* Hf₀.₅Zr₀.₅O₂:(Y,Ta) in the polar Pca2₁ phase, on 6.25% and 6.25% of cation sites respectively, 0 GPa, one Hf₁₄Zr₁₄Y₂Ta₂O₆₄ quasirandom supercell, spatially uniform +P to −P switching, cross-plane oxygen motion through Pbcm: HSE06 on r2SCAN+rVV10 geometries computed band gap (at the transition state) 5.24 eV
* (2×1)-reconstructed Ge(100) surface with each dimer atom capped by a single H, etch step (*Ge)2(*GeH)GeH + HF(g) + NH3(g) → (*Ge)2(*GeH)GeF + H2(g) + NH3(g) (HF replacing H, with NH3 as the proton's relay), A_cell = 1.28 nm²: HSE06-D3(BJ)//r2SCAN+rVV10 (remark: its k-points omit Γ, so the gap may be too wide) lowest unoccupied orbital energy ε_LUMO of the slab relative to E_vac (post-step, any volatile product removed) -3.66 eV
* amorphous In-Ga-O with In:Ga = 3:1, In atom (bonded to 6 O; 2.72 Å from the defect) at interstitial H (charge +1; as a hydroxyl; nearest metals In at 2.5 Å, In at 2.7 Å, In at 2.7 Å, Ga at 2.8 Å and Ga at 2.9 Å): r²SCAN (remark: not checked against measurements; a learned potential made the glass; includes a lasting rearrangement of the glass; without the cell's charged background, about 0.2 eV higher per unit of positive charge; with the core hole its sign may differ) In 1s binding energy shift in the initial-state approximation, relative to the In mean in the pristine film -0.04 eV, initial-state contribution to the In 1s binding energy shift, referenced to the same atom with no defect present 0.17 eV
* the reaction SiCl3N(C(CH3)(NCH3))(CH3)* → SiCl2N(C(CH3)(NCH3))(CH3)* + Cl* on Si-terminated IrSi(011) (axes b < a < c): harmonic transition-state theory on r2SCAN+rVV10//rev-vdW-DF2 (remark: the same calculation in rev-vdW-DF2 missed its lab check on barriers; DFT didn't follow the whole path) log10(k_rev/s⁻¹) at 300 °C, per site at unit coverages -11.8, log10 of the probability of reaction per surface impingement from the gas at 300 °C 0.0
* BaAu2In2 in Pnma, r2SCAN structure, axes b < a < c: LAK ρλ along the a axis at constant λ 24.2 ×10⁻¹⁶ Ω m², resistivity–mean free path product for transport along b, constant-λ approximation 13.6 ×10⁻¹⁶ Ω m², (ρ₀λ)_c, constant mean free path 29.2 ×10⁻¹⁶ Ω m², ρλ product (constant mean free path, from the direction-averaged conductivity) 20.2 ×10⁻¹⁶ Ω m²
* Fe diffusion along the Σ5 (210)[001] symmetric tilt grain boundary in fcc Cu: r²SCAN (remark: this method missed its lab check) E_seg relative to the most stable bulk Cu site (negative = bound) -0.08 eV
* SiO₂ (amorphous, 4.1 surface OH per nm²), Si atom (in a molecule with no bond to the surface; bonded to 2 N and 2 C) of intact adsorbed SiMe2(NMe2)2, surface coverage 0.69 nm⁻²: HSE06 ΔSCF on r2SCAN+rVV10 geometries (remark: its lab check passed, but had no case like this; one small patch, and a learned potential made the glass; the surface is metastable, as it has a lower form) Si 2p3/2 core-level binding energy (CLBE, from the surface's pre-adsorption vacuum level, aligned to one measured peak) 106.91 eV, EB(Si 2p3/2) − EB(substrate Si 2p3/2) -2.00 eV
* 4H-SiC in P63mc, interstitial B, 4H polytype, charge +2, spin 1/2, about C3v symmetry, nucleus: Si with 4 C at 1.87 to 2.02 Å, 3.67 Å from the atom with the most spin, mean of 3 alike: PBEsol on HSE06 geometries ∫(ρ↑ − ρ↓) dV over the atom's Voronoi cell 0.018 electrons